First-principles data

PbZn4S3Se2 (R3m) by DFT (PBEsol) -> hole effective mass (harmonic mean over directions) 0.452 mₑ
monoclinic BiCu2YO2Se2 (Cm) by DFT (PBEsol) -> heat of formation -1.37 eV/atom
Ag2Al2STe3 (Pc), P1 order with 42% unlike pairs by PET-OMat-S (machine-learned potential) -> speed of sound (shear waves, polycrystal) 1.833 km s⁻¹, Debye temperature from elastic constants 199.6 K
tetragonal yttrium dicarbide, +5.4% [100]/[001] shear strain by r2SCAN+D3(BJ)+SOC -> average DOS within approximately ±0.2 eV of the Fermi level 0.245 states/eV per atom, average v_F 9.467 10⁵ m/s, E(ε) − E(0) 1.528 meV per atom, τ 0.651 GPa